Calculated properties

NbWCrMn (F-43m) was studied in r2SCAN, where its unscreened Drude plasma energy equals 3.78 eV, its lowest volume plasmon energy E_p equals 11.30 eV, its −Re(ε)/Im(ε) at a wavelength of 633 nm equals 0.02, its solar absorptance of an opaque sample equals 36 %, its T_vis of a 10 nm film equals 11 % and its interband ε_2 averaged over 800–2500 nm equals 48.